trigonal SrPbH2O2ClBr [P3m1, no. 156], +1.6% uniaxial strain parallel to [11-20] | GLLB-SC | electron effective mass 0.61 m0
tetragonal MgAl2Se4 [P-42m, no. 111], ordered variant in P-42m | HSE06 | theoretical energy band gap 3.08 eV